Simulation summary

Formula  Symmetry  Case  Theory  Remark  Surface energy [J/m^2]
BaCdBiF  #129  (100) facet, 9.3 Å film  GAM  doubtful: it includes the strain energy of another functional's geometry  0.33
Mn$_{2}$Ge  #194  (10$\bar{1}$0) facet, 10.7 Å film  HISS  doubtful: it includes the strain energy of another functional's geometry  0.41
Ti$_{5}$WGe$_{2}$Si$_{2}$  #65  (010) facet, 8.7 Å film  HISS  doubtful: it includes the strain energy of another functional's geometry  1.43
Pd$_{7}$Ag$_{2}$  #162  (10$\bar{1}$0) facet, 8.3 Å film  r2SCAN meta-GGA  -  1.59
Ti$_{2}$TaZn$_{6}$  #191  (10$\bar{1}$0) facet, 18.9 Å film  optPBE-vdW  doubtful: it includes the strain energy of another functional's geometry  1.55
ZrNbAlC  P-3m1  (10-10) surface, 8.3 Å film  r²SCAN+rVV10+SOC  -  2.72
Mg$_{3}$PdAu  #63  (110) facet, 9.0 Å film  r2SCAN meta-GGA  -  1.12
Sr$_{2}$Sb$_{2}$Te  #139  (101) facet, 16.6 Å film  HSE06 hybrid DFT  doubtful: it includes the strain energy of another functional's geometry  0.34